Calculated properties

formula & case & theory & remark & result \\
\hline
amorphous 2:1:1 indium-gallium-zinc oxide & In atom (bonded to 5 O; 3.47 Å from the defect) at interstitial H (charge -1; as H on metal; nearest metals In at 1.8 Å, Ga at 1.9 Å, Ga at 2.7 Å, Ga at 3.2 Å and In at 3.2 Å) & LAK on r²SCAN geometries & such values missed their lab check, which had only other elements; a learned potential made the glass; the structure isn't a minimum in HSE06; usually not the lowest form at this charge; includes a lasting rearrangement of the glass & quadrupole coupling C_Q of ¹¹⁵In -179 MHz \\
amorphous indium gallium oxide with an atomic In:Ga ratio of 3:1 & In atom (bonded to 5 O and 1 H; to 6 O without the defect; 2.17 Å from the defect) at an O vacancy holding two H (charge +2; as one H on metal and a hydroxyl; the missing O was bonded to 3 In and 1 Ga; nearest metals Ga at 2.0 Å, In at 2.1 Å, In at 2.2 Å, In at 2.4 Å and In at 3.6 Å) & HSE06 on r²SCAN geometries & such values missed their lab check, which had only other elements; a learned potential made the glass & quadrupole coupling C_Q of ¹¹⁵In 226 MHz \\
amorphous In2O3 & In atom (bonded to 6 O at 2.13 to 2.38 Å), defect-free, quenched sample 5 & HSE06 on r²SCAN geometries & such values missed their lab check, which had only other elements; a learned potential made the glass & quadrupole coupling C_Q of ¹¹⁵In 176 MHz \\
amorphous 10:1:1 indium-gallium-zinc oxide & In atom (bonded to 6 O; 2.83 Å from the defect) at an O vacancy holding two H (charge +2; as one H on metal and a hydroxyl; the missing O was bonded to 2 Ga and 1 Zn; nearest metals Ga at 1.8 Å, Zn at 1.9 Å, Ga at 2.8 Å, Ga at 3.2 Å and In at 3.5 Å) & LAK on r²SCAN geometries & such values missed their lab check, which had only other elements; a learned potential made the glass & quadrupole coupling C_Q of ¹¹⁵In 270 MHz \\
amorphous indium zinc oxide with an atomic In:Zn ratio of 5:1 & In atom (bonded to 5 O at 2.09 to 2.28 Å), sample 3, generated by quenching, no defect introduced & r²SCAN & such values missed their lab check, which had only other elements; a learned potential made the glass & quadrupole coupling C_Q of ¹¹⁵In 327 MHz; field-gradient asymmetry η 0.49 \\
amorphous 3:1:1 indium-gallium-zinc oxide & In atom (bonded to 5 O; 3.59 Å from the defect) at an O vacancy holding one H (charge -1; as H on metal; the missing O was bonded to 2 In and 2 Zn; nearest metals Zn at 1.7 Å, In at 1.9 Å, Zn at 2.2 Å, In at 2.4 Å and Zn at 3.3 Å) & r²SCAN & such values missed their lab check, which had only other elements; a learned potential made the glass; it may ionize in a larger cell; metals trap two of the electrons, and in HSE06 such forms are almost never as stable as charge +1 & quadrupole coupling C_Q of ¹¹⁵In 138 MHz; field-gradient asymmetry η 0.53 \\
amorphous 5:1:3 indium-gallium-zinc oxide & In atom (with a share of the trapped electrons; neighbours O at 2.12, 2.14 and 2.16 Å; nearest metal Zn at 2.54 Å; 2.86 Å from the defect) at interstitial H (charge -1; as a hydroxyl; nearest metals Zn at 2.3 Å, In at 2.6 Å, Ga at 2.8 Å, In at 2.9 Å and Zn at 3.0 Å) & HSE06 on r²SCAN geometries & such values missed their lab check, which had only other elements; a learned potential made the glass; it may ionize in a larger cell; metals trap two of the electrons, and in HSE06 such forms are almost never as stable as charge +1 & quadrupole coupling C_Q of ¹¹⁵In 332 MHz; field-gradient asymmetry η 0.73 \\
amorphous 2:1:3 indium-gallium-zinc oxide & In atom (bonded to 6 O at 2.10 to 2.58 Å), sample 6, generated by quenching, no defect introduced & r²SCAN & such values missed their lab check, which had only other elements; a learned potential made the glass & quadrupole coupling C_Q of ¹¹⁵In 183 MHz; field-gradient asymmetry η 0.41 \\
amorphous 4:1:1 indium-gallium-zinc oxide & In atom (bonded to 7 O at 2.07 to 2.55 Å), sample 7, generated by quenching, no defect introduced & HSE06 on r²SCAN geometries & such values missed their lab check, which had only other elements; a learned potential made the glass & quadrupole coupling C_Q of ¹¹⁵In -238 MHz \\
amorphous indium gallium oxide with an atomic In:Ga ratio of 1:5 & In atom (bonded to 6 O at 2.01 to 2.52 Å), sample 3, generated by quenching, no defect introduced & r²SCAN & such values missed their lab check, which had only other elements; a learned potential made the glass & quadrupole coupling C_Q of ¹¹⁵In -377 MHz; field-gradient asymmetry η 0.42 \\
amorphous 5:1:6 indium-gallium-zinc oxide & In atom (bonded to 5 O; 3.18 Å from the defect) at an O vacancy holding one H (charge -1; as H on metal; the missing O was bonded to 3 In and 1 Zn; nearest metals Zn at 1.7 Å, In at 1.9 Å, In at 2.7 Å, Zn at 3.1 Å and In at 3.2 Å) & HSE06 on r²SCAN geometries & such values missed their lab check, which had only other elements; a learned potential made the glass; metals trap two of the electrons, and in HSE06 such forms are almost never as stable as charge +1 & quadrupole coupling C_Q of ¹¹⁵In -199 MHz \\
amorphous 3:2:1 indium-gallium-zinc oxide & In atom (bonded to 5 O at 2.11 to 2.21 Å), sample 6, generated by quenching, no defect introduced & HSE06 on r²SCAN geometries & such values missed their lab check, which had only other elements; a learned potential made the glass; the sign means little, as η is near 1 & quadrupole coupling C_Q of ¹¹⁵In -154 MHz \\
amorphous 2:3:1 indium-gallium-zinc oxide & In atom (bonded to 5 O; to 6 O without the defect; 2.44 Å from the defect) at an O vacancy (charge 0; the missing O was bonded to 1 In, 1 Ga and 2 Zn; nearest metals Ga at 1.3 Å, Zn at 1.8 Å, Zn at 1.9 Å, In at 2.4 Å and In at 3.3 Å) & HSE06 on r²SCAN geometries & such values missed their lab check, which had only other elements; a learned potential made the glass; the sign means little, as η is near 1 & quadrupole coupling C_Q of ¹¹⁵In -364 MHz \\
amorphous indium gallium oxide with an atomic In:Ga ratio of 1:2 & In atom (bonded to 5 O at 2.04 to 2.34 Å), sample 7, generated by quenching, no defect introduced & r²SCAN & such values missed their lab check, which had only other elements; a learned potential made the glass & quadrupole coupling C_Q of ¹¹⁵In -287 MHz; field-gradient asymmetry η 0.45 \\
low-density amorphous InGaZnO₄ (5.53 g/cm³) & In atom (bonded to 6 O; 2.71 Å from the defect) at interstitial H (charge +1; as a hydroxyl; nearest metals In at 2.7 Å, In at 2.8 Å, In at 3.0 Å, Ga at 3.2 Å and Ga at 3.3 Å) & r²SCAN & such values missed their lab check, which had only other elements; a learned potential made the glass; includes a lasting rearrangement of the glass; the sign means little, as η is near 1 & quadrupole coupling C_Q of ¹¹⁵In -201 MHz; field-gradient asymmetry η 0.97 \\
amorphous 2:1:2 indium-gallium-zinc oxide & In atom (bonded to 5 O at 2.04 to 2.30 Å), sample 5, generated by quenching, no defect introduced & r²SCAN & such values missed their lab check, which had only other elements; a learned potential made the glass; the sign means little, as η is near 1 & quadrupole coupling C_Q of ¹¹⁵In -246 MHz; field-gradient asymmetry η 0.93 \\
amorphous indium zinc oxide with an atomic In:Zn ratio of 2:1 & In atom (bonded to 5 O and 1 H; to 6 O without the defect; 2.13 Å from the defect) at an O vacancy holding one H (charge +1; as H on metal; the missing O was bonded to 3 In and 1 Zn; nearest metals In at 1.9 Å, In at 2.3 Å, In at 2.3 Å, Zn at 2.7 Å and In at 3.3 Å) & r²SCAN & such values missed their lab check, which had only other elements; a learned potential made the glass & quadrupole coupling C_Q of ¹¹⁵In -238 MHz; field-gradient asymmetry η 0.71 \\
amorphous 3:1:2 indium-gallium-zinc oxide & In atom (bonded to 5 O; to 6 O without the defect; 2.28 Å from the defect) at an O vacancy with one H 2.3 Å away (charge -1; as H on metal; the missing O was bonded to 3 In and 1 Ga; the metals nearest to the vacant site are Ga at 1.8 Å, In at 2.1 Å, In at 2.3 Å, In at 2.7 Å and Zn at 3.0 Å) & HSE06 on r²SCAN geometries & such values missed their lab check, which had only other elements; a learned potential made the glass; the structure isn't a minimum in HSE06; it may ionize in a larger cell; metals trap two of the electrons, and in HSE06 such forms are almost never as stable as charge +1; the sign means little, as η is near 1 & quadrupole coupling C_Q of ¹¹⁵In -123 MHz \\
amorphous indium gallium oxide with an atomic In:Ga ratio of 2:1 & In atom (neighbours O at 2.11, 2.12, 2.16, 2.19, 2.29 and 2.35 Å; nearest metal Ga at 3.05 Å; 2.94 Å from the defect) at interstitial H (charge +1; as a hydroxyl; nearest metals Ga at 2.4 Å, Ga at 2.4 Å, Ga at 2.4 Å, In at 2.8 Å and In at 2.9 Å) & LAK on r²SCAN geometries & such values missed their lab check, which had only other elements; a learned potential made the glass & quadrupole coupling C_Q of ¹¹⁵In -138 MHz; field-gradient asymmetry η 0.68 \\
amorphous indium zinc oxide with an atomic In:Zn ratio of 1:1 & In atom (bonded to 6 O at 2.09 to 2.59 Å), sample 5, generated by quenching, no defect introduced & r²SCAN & such values missed their lab check, which had only other elements; a learned potential made the glass & quadrupole coupling C_Q of ¹¹⁵In -238 MHz; field-gradient asymmetry η 0.36 \\
amorphous indium gallium oxide with an atomic In:Ga ratio of 1:1 & In atom (neighbours O at 2.08, 2.08, 2.10, 2.14 and 2.28 Å; nearest metal In at 3.03 Å; 2.28 Å from the defect) at an O vacancy (charge +2; the missing O was bonded to 1 In and 2 Ga; nearest metals Ga at 2.1 Å, In at 2.3 Å, Ga at 2.4 Å, Ga at 3.0 Å and In at 3.5 Å) & LAK on r²SCAN geometries & such values missed their lab check, which had only other elements; a learned potential made the glass & quadrupole coupling C_Q of ¹¹⁵In 290 MHz; field-gradient asymmetry η 0.35 \\
amorphous In-Zn oxide (In:Zn = 1:3) & In atom (bonded to 5 O; 2.56 Å from the defect) at interstitial H (charge +1; as a hydroxyl; nearest metals Zn at 2.4 Å, Zn at 2.5 Å, In at 2.6 Å, In at 2.7 Å and In at 2.7 Å) & r²SCAN & such values missed their lab check, which had only other elements; a learned potential made the glass; the sign means little, as η is near 1 & quadrupole coupling C_Q of ¹¹⁵In 247 MHz; field-gradient asymmetry η 0.93 \\